1. orthorhombic AgCaP (#62), at a temperature of 300 K: r2SCAN frequency below which heat is carried (50%) 43 cm-1, frequency below which heat is carried (90%) 198 cm-1
2. LiDySe2 (R-3m): r2SCAN strongest infrared line 150 cm-1, strongest infrared line's intensity 852 km/mol, total infrared intensity 1595 km/mol, highest polar longitudinal frequency 314 cm-1
3. triclinic NaPO3 (#2): r2SCAN electronic permittivity 2.30, ionic permittivity 2.84, refractive index 1.51, birefringence 0.032, reflectance below the gap 0.042, electronic polarisability 4.53 Å³ per formula unit [experiment: NaPO3 (amorphous): refractive index = 1.482 (at 589 nm, Graham's salt glass)]
4. monoclinic W2CrLiO8 (#15): r2SCAN+U and HSE06 electronic permittivity 4.73, ionic permittivity 11.1, refractive index 2.18, birefringence 0.120, reflectance below the gap 0.137, electronic polarisability 17.0 Å³ per formula unit
5. Mg2MnIn3S8 (C2/m): r2SCAN mean phonon frequency 208 cm-1, Debye temperature of the mean phonon frequency 400 K, widest phonon gap 10 cm-1, zero point energy 38.7 meV/atom, isochoric specific heat at 298 K 0.450 J/(g K)
6. monoclinic V2MnAgO7 (#5): r2SCAN+U and HSE06 elastic constant (C46) 3.2 GPa
7. monoclinic CoLi2GeS4 (#7): r2SCAN and HSE06 highest polar longitudinal frequency 445 cm-1
8. GaAlSb2 (I-42d), holes: r2SCAN + spin-orbit coupling (remark: The undoped crystal's own electrons and holes change the coefficient by 10 μV/K or more up to 10¹⁸ per cm³ at 900 K, and the second set's often at heavier doping and lower temperature too. Those values hang on the gap, and on giving electrons and holes the same relaxation time. r2SCAN usually makes a gap too narrow. HSE06 gives these bands a gap of 1.23 eV) Seebeck coefficient at 600 K (doping 1e+18 per cm³) 507 μV/K, Seebeck coefficient at 600 K (doping 1e+19 per cm³) 312 μV/K, Seebeck coefficient at 600 K (doping 1e+20 per cm³) 142 μV/K, Seebeck coefficient at 600 K (doping 1e+21 per cm³) 54 μV/K